Calculated properties

RPBE on rescaled rev-vdW-DF2 geometries run on one Hf atom replacing an Ti atom in the topmost plane of the C54-TiSi2(131) surface terminated by both Si and Ti, lattice parameters a < b < c (remark: the same calculation in rev-vdW-DF2 missed its lab check on pure metals) finished: substitution energy (Hf taken from solid Hf, Ti returned to solid Ti) = 0.15 eV, segregation energy (from the like site 4.6 Å deep, negative if this site is favored) = -0.19 eV
harmonic transition-state theory on rev-vdW-DF2 run on reaction Co(tmeda)(C2H4)Cl* → Co(tmeda)Cl* + C2H4* on Co(0001), tmeda: tetramethylethylenediamine (remark: this method missed its lab check on barriers; a bond is so stretched that an adsorbate may be little more than its pieces; only an estimate, as no saddle converged) finished: log10 of the forward rate constant in s⁻¹ (200 °C) = 10.8, log10 of the forward rate constant in s⁻¹ (300 °C) = 11.1, log10 of the forward rate constant in s⁻¹ (400 °C) = 11.3
r²SCAN with half a core hole run on amorphous oxide with a metal composition of In:Ga:Zn = 3:1:1, random O atom, no defects (remark: such values missed their lab check; a learned potential made the glass) finished: centroid of the O K-edge absorption (over 528 to 548 eV, with 1 eV broadening, calibrated to ZnO's measured peak, lowest of 64 sites) = 537.95 eV, centroid of the O K-edge absorption (over 528 to 548 eV, with 1 eV broadening, calibrated to ZnO's measured peak, highest of 64 sites) = 539.31 eV, scatter (1σ) of the centroid of the O K-edge absorption (over 64 sites) = 0.28 eV, centroid of the O K-edge absorption (over 528 to 548 eV, with 1 eV broadening, calibrated to ZnO's measured peak, mean over the 15 sites where it's bonded to 2 In and 1 Ga) = 538.65 eV, centroid of the O K-edge absorption (over 528 to 548 eV, with 1 eV broadening, calibrated to ZnO's measured peak, mean over the 7 sites where it's bonded to 2 In, 1 Ga and 1 Zn) = 538.83 eV, centroid of the O K-edge absorption (over 528 to 548 eV, with 1 eV broadening, calibrated to ZnO's measured peak, mean over the 5 sites where it's bonded to 2 In and 2 Zn) = 538.62 eV
rev-vdW-DF2 run on Al(N(CH3)2)I2 adsorbed on Al-terminated D023-ZrAl3(110) (remark: some starts fell apart, so it may be short-lived) finished: longest Al-I bond length within the adsorbate = 2.74 Å
HSE06 run on periclase (MgO), titanium on the magnesium site, total magnetization (μB): 0 for q = +2, 1 for q = +1 (remark: the carrier changes its orbital on the way; from an extrapolated curve; such barriers missed their lab check, and real ones can be far lower) finished: classical capture barrier from the configuration-coordinate curves (electron capture at charge +2) = 0.93 eV
PBEsol on r²SCAN geometries run on fluorinated wurtzite ZnO(0001), with 5.6 bridging F per nm², recoil ejection of Zn from the surface, kick along the outward normal to the Zn atom, which has 3 Zn-O and 2 Zn-F bonds to the surface and lies 1.10 Å below the highest atom, 1.08 nm² cell at 0 K (remark: not checked against measurements) finished: frozen-atom removal energy (to take neutral Zn far away with every atom frozen) = 7.77 eV
PBEsol on rescaled r²SCAN geometries run on Mo [Im-3m], Cu-S pair (Cu on Mo's site and S on Mo's site), 108-site supercell (remark: the same calculation in r2SCAN missed its lab check on indium's pairs in Cu and Ag) finished: binding energy (of the most stable configuration found, positive if they attract) = 0.278 eV
HSE06 run on beta-N4Si3, defect pair of oxygen on the nitrogen site and a silicon antisite on the nitrogen site, charge -1, spin 1/2, on the N site with 3 Si at a mean 1.74 Å and the N site with 3 Si at a mean 1.74 Å, about C1 symmetry, nucleus: Si with 3 Si at 2.17 to 2.19 Å, part of the defect, 2.54 Å from the atom with the most spin (remark: the isotropic part lacks core polarization) finished: isotropic ²⁹Si hyperfine coupling a = -140 MHz, axial ²⁹Si hyperfine coupling b (A∥ = a + 2b) = 8.89 MHz
GGA-PBEsol run on hydroxylated α-Al2O3(0001) (15.3 bridging OH/nm²), band of the bend of OH bonded to two Al (the highest in wavenumber of 3 such; 5 modes per cell) at the reacting site before the step Ru(dmbd)(CO)3 → Ru(dmbd)(CO)2* + CO (dmbd = 2,3-dimethylbutadiene), cell area 1.4 nm² (remark: such values missed their lab check in r2SCAN+rVV10) finished: harmonic wavenumber (intensity-weighted mean) = 925 cm-1
BEEF-vdW on rev-vdW-DF2 geometries run on pristine (111) facet of Au, ordered monolayer of the carboxylic acid C13H23F3O2 (R-COOH → RCOO* + ½ H2, R = 12,12,12-trifluorododecyl) (remark: not checked against measurements; without the herringbone reconstruction; a small difference, which magnifies errors) finished: reaction energy per added molecule (on going from 3.43 to 3.92 per nm², negative if favourable) = 0.1 eV, reaction energy per added molecule (on going from 3.92 to 4.58 per nm², negative if favourable) = -0.4 eV
r²SCAN+rVV10 run on In adatom on freestanding pristine 1H-MoS2 monolayer, biaxially stretched by 6%, where the adatom comes to rest finished: Bader charge of In = 0.73 e, shortest In-S distance = 2.89 Å, shortest In-Mo distance = 3.60 Å
HSE06 band edges on the r²SCAN+rVV10 line-up run on short-circuited TaN(111)/HfO2(001)/TaN(111) capacitor with a polar Pca2_1 film and N-terminated electrodes, monodomain film of 8 cation layers, rocksalt TaN electrodes strained to the film lattice, sharp interfaces, P relative to cubic fluorite (remark: this method missed its lab check; an electrode reconstructed) finished: hole barrier (interface that the polarization points toward) = 2.25 eV
r²SCAN run on low-density amorphous InGaZnO4 (5.53 g/cm³), In atom (with a share of the trapped electrons; neighbours O at 2.17, 2.22 and 2.22 Å; nearest metal Zn at 3.07 Å; 1.48 Å from the defect) at an O vacancy with one H 2.6 Å away (charge -1; as H on metal; the missing O was bonded to 2 In and 1 Zn; the metals nearest to the vacant site are In at 1.5 Å, In at 1.9 Å, Zn at 3.3 Å, Zn at 3.4 Å and Zn at 3.5 Å) (remark: a learned potential made the glass; the structure isn't a minimum in HSE06; metals trap two of the electrons, and in HSE06 such forms are almost never as stable as charge +1) finished: gain of s electrons in the atom's sphere (relative to the same atom without the defect) = 0.18
HSE06 run on wurtzite GaN [#186], defect pair of cadmium on the gallium site and manganese on the gallium site, most stable configuration of each charge state (remark: not checked against measurements) finished: relaxation volume (charge 0) = 7.5 Å³, slope of the formation energy with tensile biaxial strain in the (001) plane (charge 0) = -181 meV/%, slope of the formation energy with tensile strain under uniaxial stress along [100] (charge 0, minimum over orientations) = -98 meV/%, slope of the formation energy with tensile strain under uniaxial stress along [100] (charge 0, maximum over orientations) = -43 meV/%
r²SCAN+rVV10 run on HfO2 in the tetragonal P42/nmc structure with Y replacing 6.25% of the cations, charge-balanced by vacancies on 1.56% of the O sites, in-plane lattice fixed to the polar phase's (001) plane at 0% biaxial strain, most stable orientation of this phase, one Hf30Y2O63 special quasirandom structure (remark: the tetragonal cell is distorted, and is tetragonal only on average) finished: volume per cation site = 33.55 Å³
rev-vdW-DF2 run on In in place of one Ni atom 1.7 Å below the ferromagnetic Ni(100) surface finished: height of In above the clean surface's top atoms = -1.61 Å, displacement of In from the lattice site = 0.09 Å, distance from In to the nearest Ni = 2.52 Å, Bader charge of In = 0.52 e, change in the slab's magnetic moment = -2.4 μB, largest displacement of a host atom = 0.20 Å
ωB97M-V/SMD//B3LYP-D4 run on Si–Si bond-breaking reaction between OH⁻ and Si(OH)3-Si(SiH3)(GeH3)2, a cluster model for SiGe, in water, associative pathway, 3 additional explicit waters, etchant concentration 1 mol/L (remark: this method missed its lab check) finished: electronic energy of the product complex relative to the separated reactants = -178.3 kJ/mol
rev-vdW-DF2 run on the reaction CHC* + O* → C2* + OH* on Ir(100) finished: C-H distance in the transition state (breaking bond) = 1.36 Å, H-O distance in the transition state (forming bond) = 1.29 Å, magnitude of the transition state's imaginary frequency (rigid slab) = 1507 cm-1, net Bader charge on the adsorbate in the transition state = -1.14 e, zero-point correction to the forward barrier = -0.14 eV
HSE06 run on Al5O12Y3 garnet, copper on the yttrium site (remark: this charge state isn't settled) finished: distance from the Cu atom to its nearest neighbour, O (charge +3) = 1.83 Å, displacement of the Cu atom from the lattice site (charge +3) = 1.02 Å, distance from the Cu atom to its nearest neighbour, O (charge +1) = 1.90 Å, displacement of the Cu atom from the lattice site (charge +1) = 0.86 Å, distance from the Cu atom to its nearest neighbour, O (charge 0) = 1.91 Å, displacement of the Cu atom from the lattice site (charge 0) = 0.82 Å
r²SCAN ΔSCF on r²SCAN+rVV10 geometries run on pristine palladium (111) substrate, C atom (in C6H14NSi; bonded to H, N and 2 C; one of 2 alike) of reacted SiH3(NiPr2) (split into C6H14NSi (on Pd) and 3 × H (on Pd)), surface coverage 0.95 nm⁻² (remark: not checked against measurements; other products may be lower) finished: initial-state part of the C 1s shift (relative to C bonded to H, N and 2 C in gaseous SiH3(NiPr2), after adding the adsorbate-free surface's work function) = 1.31 eV
HISS run on oxygen at an interstitial site near the junction of monoclinic-phase HfO2(001) and amorphous SiO2, 0.3 Å into the monoclinic HfO2 from interface 2, bonded to 2 O at charge +2, bonded to 2 Hf + 1 Si at charge -2 (remark: one site in one model; the defect moves or rebonds away from this site; its depth differs with its charge; the same calculation in HSE06 missed its lab check) finished: transition level above valence band of monoclinic HfO2 (+2/+1) = 1.07 eV, transition level above valence band of monoclinic HfO2 (+1/0) = 2.42 eV
HISS run on As-substituted Si dangling bond with N_2O back-bonds near the Si2N2O/Si(001) interface, a-Si2N2O side of interface 2, d = 3.4 Å (remark: one site in one model; not checked against measurements) finished: passivation reaction energy (negative if exothermic) exchanging atoms with grey As and Si (Fermi level at mid-gap of Si) = 2.88 eV
GGA-PBEsol run on OH/H-terminated GaAs(110) (one OH on each surface Ga, one H on each surface As), band of the O-H stretch of OH bonded to Ga (the higher in wavenumber of 2 such; one mode per cell) at the reacting site after the step O-H* + SiMe3(NMe2) → O-SiMe3* + HNMe2, cell area 1.4 nm² (remark: not checked against measurements; the product may have lower forms; rough, from few k-points) finished: infrared intensity (per cell, summed over both in-plane directions) = 34 km/mol
r²SCAN run on amorphous oxide with a metal composition of In:Ga:Zn = 1:2:1, In atom (bonded to 6 O; 2.25 Å from the defect) at an O vacancy with one H 3.9 Å away (charge -1; as H on metal; the missing O was bonded to 1 In, 2 Ga and 1 Zn; the metals nearest to the vacant site are Ga at 1.8 Å, In at 2.0 Å, In at 2.2 Å, Zn at 2.5 Å and In at 3.2 Å) (remark: such values missed their lab check, which had only other elements; a learned potential made the glass; the structure isn't a minimum in HSE06; metals trap two of the electrons, and in HSE06 such forms are almost never as stable as charge +1) finished: quadrupole coupling C_Q of ¹¹⁵In = -132 MHz, field-gradient asymmetry η = 0.53